Computed values

| crystal | symmetry | functional | result |
|---|---|---|---|
| tetragonal ZnBeGe2N4 | I-4, #82 | r2SCAN | rms displacement at 298 K (N, c) 0.061 Å; rms displacement at 298 K (N, perpendicular to c) 0.060 Å |
| MgAl2Te2Se2 | P1 | r2SCAN+rVV10 | rms displacement at 298 K (Mg, a) 0.122 Å; rms displacement at 298 K (Mg, b) 0.122 Å; rms displacement at 298 K (Mg, c) 0.132 Å; rms displacement at 298 K (Al, a) 0.114 Å; rms displacement at 298 K (Al, b) 0.113 Å; rms displacement at 298 K (Al, c) 0.109 Å |